* Pt(111)/monoclinic HfO₂(010)/Pt(111) stack, Hf atom (bonded to 6 O at 1.98 to 2.69 Å and 1 F at 2.13 Å; bonded to the added F; 3.0 Å into the monoclinic HfO2(010) from the electrode's outer plane) at interstitial F (1.9 Å into the monoclinic HfO2(010) from the electrode's outer plane) in a stack: r2SCAN ΔSCF (remark: atoms' shifts narrowly missed their lab check; one small model of the interface; the oxide's binding energies are probably too high) difference of the Hf 4f binding energy from that of gaseous HfF4 (the solid's counted from the Fermi level, and the gas's from the vacuum level) -9.05 eV
* near-interfacial V_O defect containing 2 added H atoms, a-La₂O₃ on a-HfO₂, 0.5 Å into the amorphous HfO2 from interface 1: HISS (remark: one site in one model; the glass itself may hold the carrier; the same calculation in HSE06 missed its lab check) transition level above valence band of amorphous La2O3 (0/-2) 4.87 eV